r2SCAN+rVV10 with HSE06 band edges predicts that orthorhombic LaYO3(100) with an inverse perovskite Ti3InN(110) overlayer (remark: this method failed a lab check: a barrier's change between two metals on one substrate) has a Schottky barrier height for electrons of 2.38 eV and a Schottky barrier height for holes of 3.97 eV.
r2SCAN with hybrid band edges gives the a-Nb0.7Ga0.3O2.2/4H-SiC insulator-semiconductor interface (remark: a learned potential made the glass) a hole tunneling barrier of 2.403 eV.
r2SCAN+rVV10 predicts that Nb(110) on top of LaOBr(001) has an interface spacing of 2.30 Å.
r2SCAN+rVV10 predicts that tetragonal BiOF(001)/half-Heusler TaRuSb(110) has an ideal work of separation of 0.98 J/m2, a shortest nearest-neighbor distance across the interface of 2.03 Å and an interfacial dipole of -0.90 eV.
r2SCAN with HSE06 band edges gives the a-SiO2–AlZr interface (remark: a learned potential made the glass; doubtful) a Schottky barrier height for holes of 5.438 eV.
r2SCAN with HSE06 band edges gives the HfAl3/3C-SiC(100) metal-semiconductor junction (remark: this method failed its lab check) a Schottky barrier height for electrons of 0.48 eV and a Schottky barrier height for holes of 1.74 eV.
r2SCAN+rVV10 gives cubic ZrO2(111) (distorted by relaxation)/hexagonal Ru(0001) (remark: it rests on a soft mode; this method missed its lab check) a cross-plane DC dielectric constant of the film of 35.9.
r2SCAN+rVV10 gives Im-3m Ta(110) on P6/mmm AlB2(10-12) an ideal work of separation of 4.65 J/m2, a shortest nearest-neighbor distance across the interface of 2.22 Å and a contact potential across the interface of 0.01 eV.
r2SCAN+rVV10 gives Pu2C3-type Y2C3(110)/cementite-type Cr3C(010) an ideal work of separation of 4.07 J/m2, a shortest nearest-neighbor distance across the interface of 1.87 Å and a contact potential across the interface of -1.94 eV.
HSE predicts that selenium replacing silicon at the interface between ScSi(010) and Si(001) (1.69×10¹⁴ cm⁻²) (remark: a lone dopant may differ; an idealized interface; the same calculation in r2SCAN failed its lab check) has an energy difference ΔE for Si-site substitution in bulk-like Si, measured from the main interface site of 3.47 eV, an energy at the substitutional site in the third Si atomic layer relative to the main interface site of 3.00 eV, a substitutional impurity energy in the first atomic plane of silicon, referenced to the principal interfacial site of 0.00 eV and an energy at the Si site in bulk ScSi relative to the main interface site of 1.26 eV.
r²SCAN predicts that Eu on β-Ga2O3(-201) has an interfacial energy of -6.08 J/m2.
HSE gives the Ge/Si(111) heterojunction with Bi on an interfacial Ge or Si site (1.95×10¹⁴ cm⁻²) an energy difference ΔE for Si-site substitution in bulk-like Si, measured from the main interface site of 0.00 eV, an energy at the substitutional site in the third Si atomic layer relative to the main interface site of 0.02 eV, a substitutional impurity energy in the first atomic plane of silicon, referenced to the principal interfacial site of 0.00 eV and an energy difference ΔE for Ge-site substitution in bulk-like Ge, measured from the main interface site of 0.19 eV.
r2SCAN+rVV10 predicts that zircon-type ZrSiO4(110)/rutile-type RuO2(100) (remark: this method missed its lab check) has an out-of-plane optical permittivity ε∞,⊥ of the film of 3.83.
r2SCAN+rVV10 with HSE06 band edges gives a cubic AgBr(100)/orthorhombic RuP2(101) junction a valence-band edge of the film above that of the substrate of -1.13 eV and a conduction-band edge of the film above that of the substrate of -0.23 eV.
HSE predicts that I-42d CuInSe2(110) on F-43m CdS(110) (remark: this method missed its lab check) has a conduction-band edge of the film above that of the substrate of -0.13 eV. In the lab, the interface of CdS with CuInSe2 shows a conduction band offset of 0 eV (in size, film, Cu-poor polycrystalline CuInSe2, chemical-bath CdS, S/Se intermixed interface, inverse photoemission and photoemission).
r2SCAN+rVV10 with HSE06 band edges gives hexagonal SrP(10-10) with a hexagonal HfB2(0001) overlayer (remark: this method failed a lab check: a barrier's change between two metals on one substrate) a Schottky barrier height for electrons of 0.21 eV and a Schottky barrier height for holes of 0.93 eV.
r²SCAN gives the a-SiO2–Ta3Ni interface (remark: a learned potential made the glass) an effective work function of 4.118 eV and a vacuum work function of the separated metal slab of 4.079 eV.
HSE gives PtSi(110)/Si0.5Ge0.5(111) interface with Sn substituted for Ge or Si (1.25×10¹⁴ cm⁻²) (remark: an idealized interface; the same calculation in r2SCAN failed its lab check) a segregation energy from bulk Si0.5Ge0.5 of -0.39 eV, a segregation energy from bulk PtSi of -0.70 eV and a ΔE for solute transfer (bulk Si0.5Ge0.5 → bulk PtSi) of 0.31 eV.
r²SCAN gives the a-Ca0.6Ti0.4O1.4/GaN insulator-semiconductor interface (remark: a learned potential made the glass) a mass density of the insulator of 3.073 g/cm3 and an electronic dielectric constant of the gate insulator of 3.454.
r2SCAN+rVV10 with HSE06 band edges gives single-layer GeS on an Ag(110) electrode (remark: this method failed a lab check: a barrier's change between two contacts, against spectra) a Schottky barrier height for electrons of 0.774 eV and a Schottky barrier height for holes of 1.625 eV.
r2SCAN+rVV10 predicts that Pm-3m PrCd(100) on Fm-3m CdO(100) (remark: this method failed a lab check: work of separation) has an ideal work of separation of 2.21 J/m2.
r2SCAN with HSE06 band edges gives the ZrSi/Si(111) metal-semiconductor junction, with Be segregated at the interface (remark: this method failed its lab check) a Schottky barrier height for electrons of 0.07 eV and a Schottky barrier height for holes of 1.04 eV.
r2SCAN+rVV10 predicts that CuPd(110) on top of Sr-terminated SrHfO3(101) (remark: this method failed a lab check: a work of adhesion's change between two substrates) has an ideal work of separation of 1.13 J/m2, a Wad (capped at 2γ_metal) of 1.13 J/m2 and an angle of contact of 115 degrees.
r2SCAN+rVV10 with HSE06 band edges predicts that trigonal Te(10-10) with a trigonal Ti2O(0001) overlayer (remark: this method failed a lab check: a barrier's change between two metals on one substrate) has a Schottky barrier height for electrons of 0.35 eV and a Schottky barrier height for holes of 0.06 eV.